Calculated properties

Cd8Cu (space group C2/m) by PBEsol => average distance from the Cd site to its 12 nearest neighbors 3.100 Å